Simulation summary

* Bi2PtCs5 (space group R-3m): r2SCAN+rVV10 N(E_F) 0.49 per eV per atom
* Au3GaSn2 (space group I4/mmm): r2SCAN N(E_F) 0.38 per eV per atom